HSE06 run on beta-gallium oxide (C2/m), Cl_O–Be_Ga pair, in its lowest form at each charge (remark: the spin is unsure; the supercell may bias an open shell's anisotropy; not checked against measurements) finished: defect level E(+2/+1) − Ev, hydrostatic strain with ΔV/V₀ = -1.5% = 0.340 eV, defect level E(+2/+1) − Ev, hydrostatic strain with ΔV/V₀ = +1.5% = 0.342 eV, CTL (+2/+1) referenced to the valence band edge, +2% in-plane biaxial strain on (001) = 0.050 eV, defect level E(+2/+1) − Ev, uniaxially stressed along [100] to -1% strain = 0.440 eV, defect level E(+2/+1) − Ev, uniaxially stressed along [100] to +1% strain = 0.235 eV
HSE06 run on rutile tin dioxide (P4₂/mnm), point defect Ni_Sn, in its lowest form at each charge (remark: the spin is unsure; the supercell may bias an open shell's anisotropy; not checked against measurements) finished: defect level E(0/-1) − Ev, hydrostatic strain with ΔV/V₀ = -1.5% = 1.451 eV, defect level E(0/-1) − Ev, hydrostatic strain with ΔV/V₀ = +1.5% = 1.214 eV, CTL (0/-1) referenced to the valence band edge, -2% in-plane biaxial strain on (001) = 1.512 eV, CTL (0/-1) referenced to the valence band edge, +2% in-plane biaxial strain on (001) = 1.166 eV, defect level E(0/-1) − Ev, uniaxially stressed along [100] to -1% strain = 1.350 eV, defect level E(0/-1) − Ev, uniaxially stressed along [100] to +1% strain = 1.314 eV
HSE06 run on α-alumina (R-3c), Y_Al–N_O pair, in its lowest form at each charge (remark: the pair may not be bound; the supercell may bias an open shell's anisotropy; not checked against measurements) finished: defect level E(0/-1) − Ev, hydrostatic strain with ΔV/V₀ = -1.5% = 3.309 eV, defect level E(0/-1) − Ev, hydrostatic strain with ΔV/V₀ = +1.5% = 3.254 eV, CTL (0/-1) referenced to the valence band edge, -2% in-plane biaxial strain on (001) = 3.315 eV, CTL (0/-1) referenced to the valence band edge, +2% in-plane biaxial strain on (001) = 3.052 eV, ε(0/-1) − E_VBM for the lowest-energy orientation under [100] uniaxial stress at -1% strain = 3.282 eV, ε(0/-1) − E_VBM for the lowest-energy orientation under [100] uniaxial stress at +1% strain = 3.240 eV
HSE06 run on silicon (Si), Feᵢ–Ga_Si pair, in its lowest form at each charge finished: defect level E(+1/0) − Ev, hydrostatic strain with ΔV/V₀ = -1.5% = 0.217 eV, defect level E(+1/0) − Ev, hydrostatic strain with ΔV/V₀ = +1.5% = 0.257 eV, ε(+1/0) − E_VBM at -2% (001) biaxial strain, lowest-energy orientation = 0.116 eV, ε(+1/0) − E_VBM at +2% (001) biaxial strain, lowest-energy orientation = 0.106 eV, ε(+1/0) − E_VBM for the lowest-energy orientation under [110] uniaxial stress at -1% strain = 0.162 eV, ε(+1/0) − E_VBM for the lowest-energy orientation under [110] uniaxial stress at +1% strain = 0.209 eV
HSE06 run on aluminum nitride (AlN), Hᵢ–Hf_Al pair, in its lowest form at each charge (remark: the pair may not be bound; not checked against measurements) finished: defect level E(+2/0) − Ev, hydrostatic strain with ΔV/V₀ = -1.5% = 2.389 eV, defect level E(+2/0) − Ev, hydrostatic strain with ΔV/V₀ = +1.5% = 2.373 eV, CTL (+2/0) referenced to the valence band edge, -2% in-plane biaxial strain on (001) = 2.527 eV, CTL (+2/0) referenced to the valence band edge, +2% in-plane biaxial strain on (001) = 2.227 eV, ε(+2/0) − E_VBM for the lowest-energy orientation under [100] uniaxial stress at -1% strain = 2.404 eV, ε(+2/0) − E_VBM for the lowest-energy orientation under [100] uniaxial stress at +1% strain = 2.349 eV
HSE06 run on monoclinic hafnium oxide (P2₁/c), N_O–In_Hf pair, in its lowest form at each charge (remark: the supercell may bias an open shell's anisotropy; not checked against measurements) finished: defect level E(+3/+1) − Ev, hydrostatic strain with ΔV/V₀ = -1.5% = 1.592 eV, defect level E(+3/+1) − Ev, hydrostatic strain with ΔV/V₀ = +1.5% = 1.678 eV, CTL (+3/+1) referenced to the valence band edge, -2% in-plane biaxial strain on (001) = 1.725 eV, CTL (+3/+1) referenced to the valence band edge, +2% in-plane biaxial strain on (001) = 1.622 eV, defect level E(+3/+1) − Ev, uniaxially stressed along [100] to -1% strain = 1.631 eV, defect level E(+3/+1) − Ev, uniaxially stressed along [100] to +1% strain = 1.633 eV
HSE06 run on 4H-silicon carbide (P6₃mc), Cᵢ–Ti_Si pair, in its lowest form at each charge (remark: not checked against measurements) finished: defect level E(+2/0) − Ev, hydrostatic strain with ΔV/V₀ = -1.5% = 1.043 eV, defect level E(+2/0) − Ev, hydrostatic strain with ΔV/V₀ = +1.5% = 1.026 eV, CTL (+2/0) referenced to the valence band edge, -2% in-plane biaxial strain on (001) = 0.969 eV, CTL (+2/0) referenced to the valence band edge, +2% in-plane biaxial strain on (001) = 0.963 eV, ε(+2/0) − E_VBM for the lowest-energy orientation under [100] uniaxial stress at -1% strain = 0.936 eV, ε(+2/0) − E_VBM for the lowest-energy orientation under [100] uniaxial stress at +1% strain = 0.987 eV